Calculated properties

Ba2Pd7Hg3O14 (C2/m, monoclinic), neutral B in an interstitial position (B_i), 26-atom cell | PBE | largest displacement of a host atom 1.224 angstrom
MnRhP4 (P2/m), neutral O interstitial, 24-atom cell | LDA (remark: doubtful) | largest displacement of a host atom 0.668 angstrom
TaVO5 (Pnma, orthorhombic), neutral vacant O site (Va_O) (site 1 of 4), 28-atom cell | r2SCAN | largest displacement of a host atom 0.337 angstrom
ordered Ga0.5Al0.5BN2 (Amm2, orthorhombic), neutral vacant N site (VN) (next to 2 B), 32-atom cell | r2SCAN | largest displacement of a host atom 0.283 angstrom
cobalt (Co) (Fm-3m, cubic), neutral C in an interstitial position (C_i), 27-atom cell | PBEsol | largest displacement of a host atom 0.094 angstrom
ZrSnS2Se2 (Pm, monoclinic), neutral O in an interstitial position (O_i), 24-atom cell | PBE+D3(BJ) | largest displacement of a host atom 1.324 angstrom
TeSe (C2, monoclinic), neutral H in an interstitial position (H_i), 36-atom cell | PBE | largest displacement of a host atom 0.332 angstrom
Pb5S4Se (C2/m), neutral Cu interstitial, 30-atom cell | PBEsol | largest displacement of a host atom 0.285 angstrom
ordered Hf0.25Zr0.25Ti0.5N (I-4m2, tetragonal), neutral interstitial N (N_i), 32-atom cell | r2SCAN | largest displacement of a host atom 0.628 angstrom
yttrium niobate (YNbO4) (P2_1, monoclinic), neutral Li in an interstitial position (Li_i), 24-atom cell | r2SCAN | largest displacement of a host atom 0.156 angstrom
MgCd3Zn2O6 (P3m1, trigonal), neutral interstitial O (O_i), 36-atom cell | PBE | largest displacement of a host atom 0.642 angstrom
Si5C3Ge2 (Cm), neutral Ge-on-Si antisite (site 5 of 5), 30-atom cell | PBE | largest displacement of a host atom 0.089 angstrom
YSc2InN4 (I-4m2, tetragonal), neutral interstitial N (N_i), 32-atom cell | PBE | largest displacement of a host atom 0.702 angstrom
1T-hafnium disulfide, neutral Li in an interstitial position (Li_i), under -1% of biaxial strain in the (0001) plane, 27-atom cell | PBE+D3(BJ) | largest displacement of a host atom 0.198 angstrom
fcc copper, neutral N in an interstitial position (N_i), 27-atom cell | PBEsol | largest displacement of a host atom 0.111 angstrom
ordered Cd0.5Zn0.5S (P-4m2, tetragonal), neutral interstitial S (S_i), 32-atom cell | r2SCAN | largest displacement of a host atom 1.115 angstrom
ordered InTe0.5Se0.5 (P4/mmm, tetragonal), neutral interstitial Se (Se_i), 32-atom cell | PBE | largest displacement of a host atom 0.586 angstrom
CaSeS (Cc, monoclinic), neutral vacant S site (VS), 24-atom cell | LDA | largest displacement of a host atom 0.656 angstrom
NbSi3C4 (P3m1, trigonal), neutral Li in an interstitial position (Li_i), 32-atom cell | r2SCAN | largest displacement of a host atom 0.142 angstrom
rhombohedral antimony selenide (R-3m, rhombohedral), neutral Li in an interstitial position (Li_i), 35-atom cell | PBE+D3(BJ) | largest displacement of a host atom 0.233 angstrom
NiAs-type titanium monosulfide, neutral interstitial S (S_i), 36-atom cell | PBEsol | largest displacement of a host atom 1.043 angstrom
Ga3PO7 (R3m), neutral Li interstitial, 33-atom cell | LDA | largest displacement of a host atom 0.159 angstrom
ScIrAs (P31m, trigonal), neutral interstitial Ir (Ir_i), 27-atom cell | PBEsol | largest displacement of a host atom 0.787 angstrom
gallium phosphide (GaP) (R-3m, rhombohedral), neutral Li in an interstitial position (Li_i), 28-atom cell | PBE | largest displacement of a host atom 0.143 angstrom